Crystal  System  Method  Remark  Result
ethylenediamine-assisted hydrolysis of the Si–C bond in the low-k organosilicate cluster model Si(OSiH3)2(OH)–CH3 in aqueous solution  associative pathway, 3 additional explicit waters, etchant concentration 1 mol/L  r2SCAN-D4/SMD//B3LYP-D4  this method missed its lab check  complexation free energy at 25 °C (reactant complex minus separated reactants) 2.7 kJ mol⁻¹; first transition-state free energy with respect to infinitely separated reactants (silicon–oxygen bond formation and hydrogen transfer, 25 °C) 49.5 kJ mol⁻¹; free energy of the adduct intermediate relative to the isolated reactants at 25 °C 41.8 kJ mol⁻¹; G(TS2) − ΣG(isolated reactants) for Si–C bond breaking with H transfer at 25 °C 143.4 kJ mol⁻¹; relative Gibbs energy of the post-reaction complex (25 °C, separated reactants as zero) -97.7 kJ mol⁻¹
aqueous cleavage of the Ge-Ge bond of Ge(OGeH3)2(GeH3)-GeH3 (a cluster model of germanium under its native oxide) by water  microsolvated by 3 additional waters, in pure water, associative channel  PBE0-D3(BJ)/SMD//B3LYP-D4  this method missed its lab check  complexation free energy at 25 °C (reactant complex minus separated reactants) 10.5 kJ mol⁻¹; Gibbs free energy of the first intermediate (adduct) relative to the separated reactants at 25 °C 97.5 kJ mol⁻¹; ΔG(separated reactants → TS2) for Ge–Ge bond cleavage at 25 °C 133.5 kJ mol⁻¹; G(INT2) − G(separated reactants) at 25 °C (bond broken, new group on the center) 120.9 kJ mol⁻¹; relative Gibbs energy of the post-reaction complex (25 °C, separated reactants as zero) 9.4 kJ mol⁻¹
aqueous-phase F⁻ + SiH3-SiH3 step cleaving the Si-Si bond (cluster representation of silicon)  without additional explicit water molecules, etchant 1 mol L⁻¹, associative route  ωB97M-V/C-PCM//B3LYP-D4  this method missed its lab check; with so few waters the separated reactants lie too high, so the etchant seems too reactive  complexation free energy at 25 °C (reactant complex minus separated reactants) 12.4 kJ mol⁻¹; ΔG of TS1 for Si-F bond formation at 25 °C with respect to the separate reactants 19.3 kJ mol⁻¹; free energy of the adduct intermediate relative to the isolated reactants at 25 °C -29.0 kJ mol⁻¹; relative Gibbs energy of the post-reaction complex (25 °C, separated reactants as zero) 6.9 kJ mol⁻¹
peracetic-acid oxidation of the Si-C linkage in SiF3-CH2SiH3, a molecular model of SiC or SiCO, in aqueous solution  3 additional explicit water molecules, 1 M etchant, stepwise oxidation  PBE0-D3(BJ)/SMD//B3LYP-D4  this method missed its lab check  complexation free energy at 25 °C (reactant complex minus separated reactants) 24.8 kJ mol⁻¹; Gibbs energy of the first transition state relative to the separated reactants (2 Si-O bonds form and H transfer, 25 °C) 82.9 kJ/mol; free energy of the adduct intermediate relative to the isolated reactants at 25 °C 46.8 kJ mol⁻¹; Gibbs energy of the second transition state relative to the separated reactants (C-O forms, Si-C breaks and O-O breaks, 25 °C) 113.7 kJ/mol; relative Gibbs energy of the post-reaction complex (25 °C, separated reactants as zero) -278.8 kJ mol⁻¹
HF attack on a Si(OH)2F-OSiH3 cluster representing SiO2 with Si–O bond rupture in aqueous medium  associative pathway, 2 additional explicit waters, etchant concentration 1 mol/L  ωB97M-V/SMD//B3LYP-D4  this method missed its lab check  complexation free energy at 25 °C (reactant complex minus separated reactants) 18.5 kJ mol⁻¹; ΔG‡(TS1) relative to separated reactants (Si–F formation + 2 H transfers, 25 °C) 46.2 kJ mol⁻¹; Gibbs free energy of the first intermediate (adduct) relative to the separated reactants at 25 °C 30.3 kJ mol⁻¹; ΔG of TS2 vs. separated reactants (H transfer, 25 °C) 35.8 kJ mol⁻¹; relative Gibbs energy of the adduct INT2 (25 °C, separated reactants as zero) 35.2 kJ mol⁻¹; free energy of the third transition state (Si-O bond breaking) with respect to the isolated reactants at 25 °C 35.6 kJ mol⁻¹
In–O bond cleavage in In(OH)2(H2O)-OIn(OH)2(H2O) (a cluster model of In2O3) by aqueous NH2OH attacking through its O atom  with 3 extra explicit water molecules and 1 M etchant, route where the new group first attaches to the metal  r2SCAN-D4/SMD//B3LYP-D4  this method missed its lab check; includes the metal's uptake of water; the metal may hold too few waters; forms with a further bridge, which can be much lower, were left out  complexation free energy at 25 °C (reactant complex minus separated reactants) -57.5 kJ mol⁻¹; ΔG of TS1 for In-N bond formation at 25 °C with respect to the separate reactants -37.9 kJ mol⁻¹; ΔG of the first intermediate (bond unbroken, new non-aqua ligand on the metal) vs. separated reactants at 25 °C -80.3 kJ mol⁻¹; ΔG of TS2 relative to the separated reactants (In–O formation and In–N cleavage, 25 °C) -33.0 kJ mol⁻¹; Gibbs free energy of the second intermediate (bond intact, new non-water ligand on the metal) relative to the separated reactants at 25 °C -64.0 kJ mol⁻¹; relative Gibbs energy of the post-reaction complex (25 °C, separated reactants as zero) -40.9 kJ mol⁻¹
W–O bond scission in WO2(OH)-OWO2OH, a molecular model of WO3, via acidic hydrolysis with H3O⁺ in water  4 more waters included explicitly, 1 mol dm⁻³ etchant, proceeds by hydrolysis  r2SCAN-D4/SMD//B3LYP-D4  this method missed its lab check; includes the metal's uptake of water; the metal may hold too few waters; forms with a further bridge, which can be much lower, were left out  complexation free energy at 25 °C (reactant complex minus separated reactants) -33.7 kJ mol⁻¹; relative Gibbs energy of the post-reaction complex (25 °C, separated reactants as zero) -4.8 kJ mol⁻¹
the aqueous cleavage of the Ge-O bond of Ge(OH)3-OGe(OH)3 (a cluster model of GeO2) by OH⁻  no further explicit waters, etchant at 1 mol/L, associative path  LC-ωPBE-D3(BJ)/SMD//B3LYP-D4  this method missed its lab check; with so few waters the separated reactants lie too high, so the etchant seems too reactive  complexation free energy at 25 °C (reactant complex minus separated reactants) -58.4 kJ mol⁻¹; first transition-state free energy with respect to infinitely separated reactants (germanium–oxygen bond formation and hydrogen transfer, 25 °C) -42.3 kJ mol⁻¹; free energy of the adduct intermediate relative to the isolated reactants at 25 °C -77.2 kJ mol⁻¹; Gibbs energy at 25 °C of the second transition state, where the germanium–oxygen bond breaks, referenced to infinitely separated reactants -43.7 kJ mol⁻¹; relative Gibbs energy of the post-reaction complex (25 °C, separated reactants as zero) -53.4 kJ mol⁻¹
aqueous-phase scission of the silicon–germanium bond in SiH(OH)2-GeH3 (a molecular model for SiGe) by the NH2O⁻ ion  associative pathway, 3 additional explicit waters, etchant concentration 1 mol/L  ωB97M-V/C-PCM//B3LYP-D4  this method missed its lab check  complexation free energy at 25 °C (reactant complex minus separated reactants) -36.4 kJ mol⁻¹; ΔG of TS1 for Si-O bond formation at 25 °C with respect to the separate reactants 4.6 kJ mol⁻¹; Gibbs free energy of the first intermediate (adduct) relative to the separated reactants at 25 °C -20.7 kJ mol⁻¹; Gibbs energy at 25 °C of the second transition state, where the silicon–germanium bond breaks, referenced to infinitely separated reactants -20.5 kJ mol⁻¹; G(INT2) − G(separated reactants) at 25 °C (bond broken, new group on the center) -62.9 kJ mol⁻¹; free energy of the H-transfer transition state TS3 relative to the isolated reactants at 25 °C -45.9 kJ mol⁻¹
SiH3-SiH3 as a silicon cluster model, Si-Si bond oxidized by HO2⁻(aq)  6 additional explicit water molecules, 1 M etchant, stepwise oxidation  LC-ωPBE-D3(BJ)/SMD//B3LYP-D4  this method missed its lab check  complexation free energy at 25 °C (reactant complex minus separated reactants) 17.6 kJ mol⁻¹; ΔG of TS1 for Si-O bond formation at 25 °C with respect to the separate reactants 42.4 kJ mol⁻¹; ΔG of the pre-cleavage intermediate measured from the separated reactants at 25 °C 34.5 kJ mol⁻¹; Gibbs free energy of TS2 (Si–O bond formation, Si–Si and O–O bond cleavage) relative to the separated reactants at 25 °C 92.8 kJ mol⁻¹; relative Gibbs energy of the post-reaction complex (25 °C, separated reactants as zero) -486.8 kJ mol⁻¹
acid hydrolysis of the Si–C bond in the low-k organosilicate cluster model Si(OH)3-CH3 by aqueous H3O⁺  extra explicit H2O: 4, etchant: 1 mol/L, mechanism: dissociative  ωB97M-V/SMD//B3LYP-D4  this method missed its lab check; probably too high, as the hydronium must stay beside the bond  complexation free energy at 25 °C (reactant complex minus separated reactants) 23.1 kJ mol⁻¹; Gibbs energy of the first intermediate relative to the separated reactants (with the bond broken and nothing in its place, 25 °C) 124.3 kJ/mol; free energy of INT2 (bond broken, no replacement group bound) with respect to the isolated reactants at 25 °C 130.7 kJ mol⁻¹; relative Gibbs energy of the post-reaction complex (25 °C, separated reactants as zero) -63.3 kJ mol⁻¹
the aqueous cleavage of the Ga-O bond of Ga(OH)2(H2O)-OGa(OH)2(H2O) (a cluster model of Ga2O3) by HF with H3O⁺  3 further explicit waters, etchant at 1 mol/L, its parts already together, a path on which the metal first binds the new group  LC-ωPBE-D3(BJ)/SMD//B3LYP-D4  this method missed its lab check; includes the metal's uptake of water; the metal may hold too few waters; forms with a further bridge, which can be much lower, were left out  complexation free energy at 25 °C (reactant complex minus separated reactants) -45.0 kJ mol⁻¹; ΔG of TS1 for Ga-F bond formation at 25 °C with respect to the separate reactants -25.1 kJ mol⁻¹; relative Gibbs energy of the post-reaction complex (25 °C, separated reactants as zero) -57.9 kJ mol⁻¹
HF-induced rupture of the Si-O linkage in the Si(CH2NH2)(OH)2-OSiH3 cluster (a model of a low-k film or a silane monolayer) in aqueous solution  associative pathway, 3 additional explicit waters, etchant concentration 1 mol/L  ωB97M-V/SMD//B3LYP-D4  this method missed its lab check  complexation free energy at 25 °C (reactant complex minus separated reactants) -32.6 kJ mol⁻¹; ΔG of TS1 for Si-F bond formation at 25 °C with respect to the separate reactants -8.5 kJ mol⁻¹; free energy of the adduct intermediate relative to the isolated reactants at 25 °C -25.1 kJ mol⁻¹; Gibbs energy at 25 °C of the second transition state, where the silicon–oxygen bond breaks, referenced to infinitely separated reactants 14.8 kJ mol⁻¹; relative Gibbs energy of the post-reaction complex (25 °C, separated reactants as zero) -8.5 kJ mol⁻¹
aqueous cleavage of the Si-C bond of SiF3-CH=CH2 (a cluster model of a low-k film, as made or after a plasma) by F⁻  associative pathway, 3 additional explicit waters, etchant concentration 1 mol/L  ωB97M-V/SMD//B3LYP-D4  this method missed its lab check  complexation free energy at 25 °C (reactant complex minus separated reactants) 32.1 kJ mol⁻¹; Gibbs free energy of the first intermediate (adduct) relative to the separated reactants at 25 °C -15.7 kJ mol⁻¹; relative free energy of TS2 at 25 °C (Si-O bond formation, separated reactants taken as zero) 6.8 kJ mol⁻¹; relative Gibbs energy of the adduct INT2 (25 °C, separated reactants as zero) 2.5 kJ mol⁻¹; TS3 ΔG relative to infinitely separated reactants, Si-C cleavage and H transfer, 25 °C 97.4 kJ mol⁻¹; relative Gibbs energy of the post-reaction complex (25 °C, separated reactants as zero) -111.6 kJ mol⁻¹
aqueous reaction Si(NH2)3-NH2 + OH⁻ (Si–N scission, SiN_x cluster model)  associative pathway, 2 additional explicit waters, etchant concentration 1 mol/L  DLPNO-CCSD(T)/CBS//B3LYP-D4 plus ωB97M-V/SMD solvation  this method missed its lab check  complexation free energy at 25 °C (reactant complex minus separated reactants) 27.8 kJ mol⁻¹; first transition-state free energy with respect to infinitely separated reactants (silicon–oxygen bond formation and hydrogen transfer, 25 °C) 73.7 kJ mol⁻¹; Gibbs free energy of the first intermediate (adduct) relative to the separated reactants at 25 °C 38.8 kJ mol⁻¹; relative Gibbs energy of the adduct INT2 (25 °C, separated reactants as zero) 25.8 kJ mol⁻¹; free energy of the third transition state (Si-N bond breaking) with respect to the isolated reactants at 25 °C 34.5 kJ mol⁻¹; relative Gibbs energy of the post-reaction complex (25 °C, separated reactants as zero) -32.5 kJ mol⁻¹
the aqueous cleavage of the Si-Si bond of SiF3-SiF3 (a cluster model of silicon) by water  3 further explicit waters, in pure water, associative path  r2SCAN-D4/SMD//B3LYP-D4  this method missed its lab check  complexation free energy at 25 °C (reactant complex minus separated reactants) -8.9 kJ mol⁻¹; Gibbs energy of the first transition state relative to the separated reactants (2 Si-O bonds form, 25 °C) -4.3 kJ/mol; Gibbs free energy of the first intermediate (adduct) relative to the separated reactants at 25 °C -29.6 kJ mol⁻¹; ΔG_TS2 (Si-O breaking + H transfer, T = 25 °C, relative to the free reactants) -13.5 kJ mol⁻¹; relative Gibbs energy of the adduct INT2 (25 °C, separated reactants as zero) -31.3 kJ mol⁻¹; Gibbs energy of the third transition state relative to the separated reactants, Si-Si breaks, 25 °C 28.9 kJ mol⁻¹
HF attack on a SiF3-Ge(SiH3)3 cluster representing SiGe with Si–Ge bond rupture in aqueous medium  associative pathway, 3 additional explicit waters, etchant concentration 1 mol/L  ωB97M-V/SMD//B3LYP-D4  this method missed its lab check  complexation free energy at 25 °C (reactant complex minus separated reactants) 27.5 kJ mol⁻¹; Gibbs free energy of the first intermediate (adduct) relative to the separated reactants at 25 °C 1.8 kJ mol⁻¹; Gibbs energy at 25 °C of the second transition state, where the silicon–germanium bond breaks, referenced to infinitely separated reactants 62.5 kJ mol⁻¹; G(INT2) − G(separated reactants) at 25 °C (bond broken, new group on the center) 53.5 kJ mol⁻¹; relative Gibbs energy of the post-reaction complex (25 °C, separated reactants as zero) -70.3 kJ mol⁻¹
wet-etch reaction in which liquid water breaks the Si-Si bond of silicon modeled as a Si(OH)3-SiH2F cluster  microsolvated by 3 additional waters, in pure water, associative channel  ωB97M-V/SMD//B3LYP-D4  this method missed its lab check  complexation free energy at 25 °C (reactant complex minus separated reactants) 9.9 kJ mol⁻¹; ΔG of TS1 for Si-O bond formation at 25 °C with respect to the separate reactants 47.0 kJ mol⁻¹; Gibbs free energy of the first intermediate (adduct) relative to the separated reactants at 25 °C 43.2 kJ mol⁻¹; G(TS2) − G(separated reactants) for Si–Si cleavage with H transfer at 25 °C 97.0 kJ mol⁻¹; G(INT2) − G(separated reactants) at 25 °C (bond broken, new group on the center) 63.6 kJ mol⁻¹; Gibbs free energy of TS3 (3 H transfers) relative to the separated reactants at 25 °C 64.5 kJ mol⁻¹
aqueous hydrolysis of the silicon–nitrogen bond by H2O in silicon nitride modeled as the Si(OH)3-NHSiH3 cluster  microsolvated by 4 additional waters, in pure water, associative channel  PBE0-D3(BJ)/SMD//B3LYP-D4  this method missed its lab check  complexation free energy at 25 °C (reactant complex minus separated reactants) 10.8 kJ mol⁻¹; ΔG of TS1 for Si-O bond formation at 25 °C with respect to the separate reactants 76.7 kJ mol⁻¹; Gibbs free energy of the first intermediate (adduct) relative to the separated reactants at 25 °C 72.9 kJ mol⁻¹; relative Gibbs energy of the adduct INT2 (25 °C, separated reactants as zero) 79.9 kJ mol⁻¹; free energy of adduct intermediate IM3 with respect to the isolated reactants at 25 °C 30.1 kJ mol⁻¹; relative Gibbs energy of TS4 (Si-N bond breaking, 25 °C, separated reactants set to zero) 32.4 kJ mol⁻¹
wet-etch step in which aqueous HF and H3O⁺ together break the Ge-O bond of the SiGe oxide model Ge(OH)F2-OSiH3  associative reaction path, 1 M etchant as a preformed complex, 3 added explicit waters  ωB97M-V/C-PCM//B3LYP-D4  this method missed its lab check  complexation free energy at 25 °C (reactant complex minus separated reactants) 36.6 kJ mol⁻¹; Gibbs free energy of the first intermediate (adduct) relative to the separated reactants at 25 °C 27.6 kJ mol⁻¹; free energy of the Ge–O bond-forming/H-transfer transition state TS2 at 25 °C relative to the reactants at infinite separation 31.7 kJ mol⁻¹; relative Gibbs energy of the adduct INT2 (25 °C, separated reactants as zero) -0.8 kJ mol⁻¹; free energy of adduct intermediate IM3 with respect to the isolated reactants at 25 °C 5.8 kJ mol⁻¹; relative Gibbs energy of TS4 (Ge-O bond breaking, 25 °C, separated reactants set to zero) 34.8 kJ mol⁻¹
aqueous-phase scission of the silicon–oxygen bond in Si(OH)2F-OSi(OH)3 (a molecular model for SiO2) by the HF2⁻ ion  associative pathway, 6 additional explicit waters, etchant concentration 1 mol/L  PBE0-D3(BJ)/SMD//B3LYP-D4  this method missed its lab check  complexation free energy at 25 °C (reactant complex minus separated reactants) -20.5 kJ mol⁻¹; first transition-state free energy with respect to infinitely separated reactants (silicon–fluorine bond formation and hydrogen transfer, 25 °C) 29.9 kJ mol⁻¹; free energy of the adduct intermediate relative to the isolated reactants at 25 °C -1.9 kJ mol⁻¹; ΔG_TS2 (Si-O breaking + H transfer, T = 25 °C, relative to the free reactants) 27.6 kJ mol⁻¹; relative Gibbs energy of the post-reaction complex (25 °C, separated reactants as zero) -15.1 kJ mol⁻¹
H3PO4-mediated Si–N bond scission by water at the SiF2-NH unit of the SiF2NH(SiH2NH)3 ring (silicon nitride cluster model, aqueous phase)  associative pathway, 3 additional explicit waters, etchant concentration 1 mol/L  LC-ωPBE-D3(BJ)/SMD//B3LYP-D4  this method missed its lab check  complexation free energy at 25 °C (reactant complex minus separated reactants) 21.9 kJ mol⁻¹; ΔG of TS1 for Si-O bond formation at 25 °C with respect to the separate reactants 31.3 kJ mol⁻¹; Gibbs free energy of the first intermediate (adduct) relative to the separated reactants at 25 °C 10.5 kJ mol⁻¹; ΔG of TS2 vs. separated reactants (H transfer, 25 °C) 14.9 kJ mol⁻¹; relative Gibbs energy of the adduct INT2 (25 °C, separated reactants as zero) -2.1 kJ mol⁻¹; Gibbs free energy of TS3 (Si-O bond formation) relative to the separated reactants at 25 °C 27.2 kJ mol⁻¹
oxidation of the Si–H bond in the silicon cluster model SiH(SiH3)F–H by aqueous H2O2  3 additional explicit water molecules, 1 M etchant, stepwise oxidation  DLPNO-CCSD(T)/CBS//B3LYP-D4 plus ωB97M-V/SMD solvation  this method missed its lab check  complexation free energy at 25 °C (reactant complex minus separated reactants) 29.9 kJ mol⁻¹; free energy of the adduct intermediate relative to the isolated reactants at 25 °C 59.8 kJ mol⁻¹; Gibbs free energy change from the separate reactants to transition state 2 (O–H bond formation, Si–H and O–O bond rupture, H transfer) at 25 °C 110.6 kJ mol⁻¹; relative Gibbs energy of the post-reaction complex (25 °C, separated reactants as zero) -428.6 kJ mol⁻¹
Si(NH2)2(OH)-NHSiH3 + HF reaction in water (Si–N bond breaking, silicon nitride cluster model)  associative pathway, 6 additional explicit waters, etchant concentration 1 mol/L  ωB97M-V/SMD//B3LYP-D4  this method missed its lab check  complexation free energy at 25 °C (reactant complex minus separated reactants) -9.0 kJ mol⁻¹; ΔG of TS1 for Si-O bond formation at 25 °C with respect to the separate reactants 10.7 kJ mol⁻¹; Gibbs free energy of the first intermediate (adduct) relative to the separated reactants at 25 °C -0.2 kJ mol⁻¹; ΔG of TS2 vs. separated reactants (H transfer, 25 °C) 1.3 kJ mol⁻¹; relative Gibbs energy of the adduct INT2 (25 °C, separated reactants as zero) -7.0 kJ mol⁻¹; free energy of the H-transfer transition state TS3 relative to the isolated reactants at 25 °C 1.1 kJ mol⁻¹
aqueous cleavage of the Si-H bond of SiH(NH2)2-H (a cluster model of hydrogen-rich nitride or polysilazane) by water  microsolvated by 3 additional waters, in pure water, associative channel  LC-ωPBE-D3(BJ)/SMD//B3LYP-D4  this method missed its lab check  complexation free energy at 25 °C (reactant complex minus separated reactants) 14.8 kJ mol⁻¹; first transition-state free energy with respect to infinitely separated reactants (silicon–oxygen bond formation and hydrogen transfer, 25 °C) 66.4 kJ mol⁻¹; Gibbs free energy of the first intermediate (adduct) relative to the separated reactants at 25 °C 46.0 kJ mol⁻¹; relative Gibbs energy of the adduct INT2 (25 °C, separated reactants as zero) -14.8 kJ mol⁻¹; Gibbs free energy of TS3 (2 H transfers) relative to the separated reactants at 25 °C 15.1 kJ mol⁻¹; free energy of adduct intermediate IM3 with respect to the isolated reactants at 25 °C -35.9 kJ mol⁻¹
aqueous-phase scission of the germanium–silicon bond in Ge(OH)F2-SiH3 (a molecular model for SiGe) by the HF2⁻ ion  associative pathway, 3 additional explicit waters, etchant concentration 1 mol/L  PBE0-D3(BJ)/SMD//B3LYP-D4  this method missed its lab check  complexation free energy at 25 °C (reactant complex minus separated reactants) 22.2 kJ mol⁻¹; Gibbs free energy of the first intermediate (adduct) relative to the separated reactants at 25 °C 3.0 kJ mol⁻¹; relative Gibbs energy of the adduct INT2 (25 °C, separated reactants as zero) 44.9 kJ mol⁻¹; Gibbs free energy change from the isolated reactants to the third transition state (coupled Ge-Si cleavage and H transfer) at 25 °C 146.7 kJ mol⁻¹; relative Gibbs energy of the post-reaction complex (25 °C, separated reactants as zero) -10.5 kJ mol⁻¹
HF-induced Ge-Ge bond breaking in Ge(GeH3)(OH)2-GeH3 (a germanium cluster model) in water  with 1 more explicit water and 1 M etchant, direct path bypassing any adduct  r2SCAN-D4/SMD//B3LYP-D4  this method missed its lab check  complexation free energy at 25 °C (reactant complex minus separated reactants) 10.8 kJ mol⁻¹; Gibbs free energy of TS1 (Ge–F formation, Ge–Ge cleavage and H transfer) relative to the separated reactants at 25 °C 166.6 kJ mol⁻¹; intermediate free energy referenced to the free reactants (bond broken, entering group bonded to the centre, 25 °C) 133.8 kJ mol⁻¹; ΔG of TS2 vs. separated reactants (H transfer, 25 °C) 135.5 kJ mol⁻¹; relative Gibbs energy of the post-reaction complex (25 °C, separated reactants as zero) -10.5 kJ mol⁻¹
aqueous cleavage of the Si-O bond of Si(OH)2-O in the ring Si(OH)2O(SiH2O)4 (a cluster model of SiO2) by OH⁻ with N(CH3)4⁺  associative reaction path, 1 M etchant as a preformed complex, 3 added explicit waters  r2SCAN-D4/SMD//B3LYP-D4  this method missed its lab check  complexation free energy at 25 °C (reactant complex minus separated reactants) -37.6 kJ mol⁻¹; first transition-state free energy with respect to infinitely separated reactants (silicon–oxygen bond formation and hydrogen transfer, 25 °C) 26.2 kJ mol⁻¹; free energy of the adduct intermediate relative to the isolated reactants at 25 °C -11.2 kJ mol⁻¹; Gibbs energy at 25 °C of the second transition state, where the silicon–oxygen bond breaks, referenced to infinitely separated reactants 9.4 kJ mol⁻¹; relative Gibbs energy of the post-reaction complex (25 °C, separated reactants as zero) -38.4 kJ mol⁻¹
neutral hydrolysis of the Hf–N bond of HfF3-NH2 (a model cluster for the oxidized hafnium nitride surface) in water  hydrolysis pathway, in pure water, 3 extra water molecules treated explicitly  ωB97M-V/C-PCM//B3LYP-D4  this method missed its lab check; includes the metal's uptake of water; the metal may hold too few waters  complexation free energy at 25 °C (reactant complex minus separated reactants) -187.8 kJ mol⁻¹; transition-state Gibbs energy with respect to the separated reactants (Hf–N scission, 25 °C) -144.7 kJ mol⁻¹; relative Gibbs energy of the post-reaction complex (25 °C, separated reactants as zero) -193.6 kJ mol⁻¹
NH3-assisted hydrolysis of the Si–H bond of the silicon cluster model Si(SiH3)2(OH)-H in aqueous solution  associative pathway, 3 additional explicit waters, etchant concentration 1 mol/L  DLPNO-CCSD(T)/CBS//B3LYP-D4 plus ωB97M-V/SMD solvation  this method missed its lab check  complexation free energy at 25 °C (reactant complex minus separated reactants) 21.9 kJ mol⁻¹; first transition-state free energy with respect to infinitely separated reactants (silicon–oxygen bond formation and hydrogen transfer, 25 °C) 58.2 kJ mol⁻¹; Gibbs free energy of the first intermediate (adduct) relative to the separated reactants at 25 °C 54.1 kJ mol⁻¹; G(INT2) − G(separated reactants) at 25 °C (bond broken, new group on the center) 77.0 kJ mol⁻¹; relative Gibbs energy of the post-reaction complex (25 °C, separated reactants as zero) -44.2 kJ mol⁻¹
aqueous cleavage of the Si-H bond of SiH-H on an edge of a ten-atom cage cut from silicon and capped with H, as on a (100) face (a cluster model of silicon) by HF with H3O⁺  direct mechanism with no adduct intermediate, 3 additional explicit waters, preformed etchant complex at 1 mol/L  ωB97M-V/C-PCM//B3LYP-D4  this method missed its lab check  complexation free energy at 25 °C (reactant complex minus separated reactants) 42.8 kJ mol⁻¹; Gibbs free energy of activation for Si–F bond formation, Si–H bond cleavage and 3 H transfers at 25 °C relative to the separated reactants 114.2 kJ mol⁻¹; relative Gibbs energy of the post-reaction complex (25 °C, separated reactants as zero) -37.2 kJ mol⁻¹
the aqueous oxidation of the Zn-Se bond of Zn(OH)(H2O)2-SeH (a cluster model of ZnSe) by H2O2  3 further explicit waters, etchant at 1 mol/L, multistep oxidation  ωB97M-V/SMD//B3LYP-D4  this method missed its lab check; includes the metal's uptake of water; the metal may hold too few waters  complexation free energy at 25 °C (reactant complex minus separated reactants) -4.4 kJ mol⁻¹; ΔG of TS1 for Zn-O bond formation at 25 °C with respect to the separate reactants 35.7 kJ mol⁻¹; ΔG(INT) relative to isolated reactants (bond unbroken, new metal-bound group other than H₂O, T = 25 °C) -3.3 kJ mol⁻¹; relative Gibbs energy of the post-reaction complex (25 °C, separated reactants as zero) -160.8 kJ mol⁻¹